DFT results

splitting of CCCHCHCCO* into co-products CCHCHCC* and CO* on the (111) face of molybdenum was studied in harmonic transition-state theory on rev-vdW-DF2 (remark: this method missed its lab check on barriers; the saddle has no imaginary mode on a rigid slab; a lower minimum than the products' lies just after the saddle), where its log10 of the reverse reaction rate per site in s⁻¹ at unit coverages and 300 °C equals 10.7.